Calculated properties

## Ga1 In1 Li2 Se4 in Pm, #6
MACE-MPA-0+D3(BJ) (machine-learned potential) results
formation energy referenced to the R3m phases of LiInSe2 and LiGaSe2: 0.727 meV/atom